Computed values

Compound, Space group, System, Method, Result
monoclinic lithium lutetium chloride (LiLuCl₄), "P2/c, #13", -, the Bethe-Salpeter equation (on r²SCAN's bands), BSE-calculated electron–hole binding energy of the lowest-lying spin-singlet exciton 1.436 eV; exciton singlet–triplet splitting 221.8 meV
monoclinic P₄O₉, "Pm, #6", gap: G0W0, the Bethe-Salpeter equation (on r²SCAN's bands), BSE-calculated electron–hole binding energy of the lowest-lying spin-singlet exciton 1.696 eV; E(first bright exciton) − E(S1) 478 meV; energy difference ΔE between the first non-dark singlet state and the lowest singlet state 0.000 meV; total oscillator strength per unit volume of the lowest-energy bright exciton 1.92 per nm³; oscillator strength of the first bright exciton along its strongest polarization direction 5.8 per nm³; exciton singlet–triplet splitting 1607.9 meV
Hf2GeSiO8, I-4m2, gap: G0W0, the Bethe-Salpeter equation (on r²SCAN's bands), BSE-calculated electron–hole binding energy of the lowest-lying spin-singlet exciton 0.554 eV; energy difference ΔE between the first non-dark singlet state and the lowest singlet state 79 meV
rhombohedral sodium tin sulfide (Na₃SnS₃), "R-3, #148", -, the Bethe-Salpeter equation (on r²SCAN's bands), BSE-calculated electron–hole binding energy of the lowest-lying spin-singlet exciton 0.493 eV; E(first bright exciton) − E(S1) 0.000 meV; total oscillator strength per unit volume of the lowest-energy bright exciton 1.16 per nm³; oscillator strength of the first bright exciton along its strongest polarization direction 3.5 per nm³; exciton singlet–triplet splitting 385.8 meV
tetragonal potassium indium bromide (K₄InBr₅), "I4/m, #87", -, the Bethe-Salpeter equation (on r²SCAN's bands), BSE-calculated electron–hole binding energy of the lowest-lying spin-singlet exciton 1.132 eV; E(first bright exciton) − E(S1) 0.000 meV; energy difference ΔE between the first non-dark singlet state and the lowest singlet state 0.000 meV; total oscillator strength per unit volume of the lowest-energy bright exciton 2.04 per nm³; oscillator strength of the first bright exciton along its strongest polarization direction 6.1 per nm³; exciton singlet–triplet splitting 534.0 meV
NO2ClF2, P-1, -, the Bethe-Salpeter equation (on r²SCAN's bands), BSE-calculated electron–hole binding energy of the lowest-lying spin-singlet exciton 3.556 eV; E(first bright exciton) − E(S1) 1756 meV; total oscillator strength per unit volume of the lowest-energy bright exciton 0.23 per nm³; oscillator strength of the first bright exciton along its strongest polarization direction 0.7 per nm³; singlet-triplet splitting of the lowest excitons 1116.1 meV
orthorhombic BaSbO₂Br, "Cmcm, #63", -, the Bethe-Salpeter equation (on r²SCAN's bands), BSE-calculated electron–hole binding energy of the lowest-lying spin-singlet exciton 0.789 eV; E(first bright exciton) − E(S1) 720 meV; exciton singlet–triplet splitting 357.7 meV
senarmontite (Sb₂O₃), -, -, the Bethe-Salpeter equation (on r²SCAN's bands), BSE-calculated electron–hole binding energy of the lowest-lying spin-singlet exciton 0.422 eV; E(first bright exciton) − E(S1) 34 meV; energy difference ΔE between the first non-dark singlet state and the lowest singlet state 34 meV; total oscillator strength per unit volume of the lowest-energy bright exciton 5.66 per nm³; oscillator strength of the first bright exciton along its strongest polarization direction 5.7 per nm³; exciton singlet–triplet splitting 409.3 meV
Si(OH)2F2, P21/c, gap: G0W0, the Bethe-Salpeter equation (on r²SCAN's bands), BSE-calculated electron–hole binding energy of the lowest-lying spin-singlet exciton 1.191 eV; E(first bright exciton) − E(S1) 0.000 meV; energy difference ΔE between the first non-dark singlet state and the lowest singlet state 0.000 meV; total oscillator strength per unit volume of the lowest-energy bright exciton 0.20 per nm³; oscillator strength of the first bright exciton along its strongest polarization direction 0.6 per nm³; exciton singlet–triplet splitting 288.6 meV
Cs2NaSbCl6 double perovskite, Fm-3m, -, the Bethe-Salpeter equation (on r²SCAN's bands), BSE-calculated electron–hole binding energy of the lowest-lying spin-singlet exciton 0.859 eV; E(first bright exciton) − E(S1) 0.000 meV; total oscillator strength per unit volume of the lowest-energy bright exciton 2.79 per nm³; exciton singlet–triplet splitting 1039.8 meV
tetragonal K₂MgH₂F₂, "I4/mmm, #139", -, the Bethe-Salpeter equation (on r²SCAN's bands), BSE-calculated electron–hole binding energy of the lowest-lying spin-singlet exciton 1.628 eV; E(first bright exciton) − E(S1) 0.000 meV; total oscillator strength per unit volume of the lowest-energy bright exciton 8.76 per nm³; oscillator strength of the first bright exciton along its strongest polarization direction 13.1 per nm³; exciton singlet–triplet splitting 760.8 meV
orthorhombic NaNH₂, "Pmmn, #59", -, the Bethe-Salpeter equation (on r²SCAN's bands), BSE-calculated electron–hole binding energy of the lowest-lying spin-singlet exciton 0.884 eV; E(first bright exciton) − E(S1) 0.000 meV; total oscillator strength per unit volume of the lowest-energy bright exciton 1.50 per nm³; oscillator strength of the first bright exciton along its strongest polarization direction 4.5 per nm³; exciton singlet–triplet splitting 184.8 meV
rhombohedral sodium thallium silver fluoride (Na₂TlAgF₆), "R3, #146", -, the Bethe-Salpeter equation (on r²SCAN's bands), BSE-calculated electron–hole binding energy of the lowest-lying spin-singlet exciton 1.478 eV; E(first bright exciton) − E(S1) 654 meV; total oscillator strength per unit volume of the lowest-energy bright exciton 0.12 per nm³; oscillator strength of the first bright exciton along its strongest polarization direction 0.2 per nm³; exciton singlet–triplet splitting 246.6 meV
Sn4O(PO4)2, I-4, gap: G0W0, the Bethe-Salpeter equation (on r²SCAN's bands), BSE-calculated electron–hole binding energy of the lowest-lying spin-singlet exciton 0.460 eV; E(first bright exciton) − E(S1) 0.000 meV; energy difference ΔE between the first non-dark singlet state and the lowest singlet state 0.000 meV; total oscillator strength per unit volume of the lowest-energy bright exciton 2.26 per nm³; oscillator strength of the first bright exciton along its strongest polarization direction 3.4 per nm³; exciton singlet–triplet splitting 500.0 meV
Li2NH, P21/m, -, the Bethe-Salpeter equation (on r²SCAN's bands), BSE-calculated electron–hole binding energy of the lowest-lying spin-singlet exciton 0.543 eV; E(first bright exciton) − E(S1) 0.000 meV; total oscillator strength per unit volume of the lowest-energy bright exciton 1.52 per nm³; oscillator strength of the first bright exciton along its strongest polarization direction 4.6 per nm³; exciton singlet–triplet splitting 133.8 meV
orthorhombic ZnCl₂, -, -, the Bethe-Salpeter equation (on r²SCAN's bands), BSE-calculated electron–hole binding energy of the lowest-lying spin-singlet exciton 0.711 eV; E(first bright exciton) − E(S1) 0.000 meV; energy difference ΔE between the first non-dark singlet state and the lowest singlet state 0.000 meV; total oscillator strength per unit volume of the lowest-energy bright exciton 1.93 per nm³; oscillator strength of the first bright exciton along its strongest polarization direction 5.8 per nm³; exciton singlet–triplet splitting 225.6 meV
Cs2ZrCl6, Fm-3m, -, the Bethe-Salpeter equation (on r²SCAN's bands), BSE-calculated electron–hole binding energy of the lowest-lying spin-singlet exciton 1.914 eV; E(first bright exciton) − E(S1) 356 meV; total oscillator strength per unit volume of the lowest-energy bright exciton 1.18 per nm³; exciton singlet–triplet splitting 216.1 meV
CsB(OH)4·2H2O, Cc, gap: G0W0, the Bethe-Salpeter equation (on r²SCAN's bands), BSE-calculated electron–hole binding energy of the lowest-lying spin-singlet exciton 1.131 eV; E(first bright exciton) − E(S1) 529 meV; energy difference ΔE between the first non-dark singlet state and the lowest singlet state 0.000 meV; total oscillator strength per unit volume of the lowest-energy bright exciton 0.74 per nm³; oscillator strength of the first bright exciton along its strongest polarization direction 2.2 per nm³; exciton singlet–triplet splitting 143.7 meV
hexagonal Li2O2, P63/mmc, gap: G0W0, the Bethe-Salpeter equation (on r²SCAN's bands), BSE-calculated electron–hole binding energy of the lowest-lying spin-singlet exciton 2.099 eV; E(first bright exciton) − E(S1) 0.000 meV; energy difference ΔE between the first non-dark singlet state and the lowest singlet state 0.000 meV; total oscillator strength per unit volume of the lowest-energy bright exciton 0.15 per nm³; oscillator strength of the first bright exciton along its strongest polarization direction 0.2 per nm³; exciton singlet–triplet splitting 1059.6 meV
rhombohedral RbVCl₃F₃, "R3m, #160", -, the Bethe-Salpeter equation (on r²SCAN's bands), BSE-calculated electron–hole binding energy of the lowest-lying spin-singlet exciton 2.243 eV; E(first bright exciton) − E(S1) 456 meV; total oscillator strength per unit volume of the lowest-energy bright exciton 0.50 per nm³; exciton singlet–triplet splitting 309.8 meV
cubic cesium magnesium fluoride (CsMgF₃), "Pm-3m, #221", gap: G0W0, the Bethe-Salpeter equation (on r²SCAN's bands), BSE-calculated electron–hole binding energy of the lowest-lying spin-singlet exciton 1.142 eV; E(first bright exciton) − E(S1) 0.000 meV; total oscillator strength per unit volume of the lowest-energy bright exciton 15.85 per nm³; oscillator strength of the first bright exciton along its strongest polarization direction 15.8 per nm³; exciton singlet–triplet splitting 252.6 meV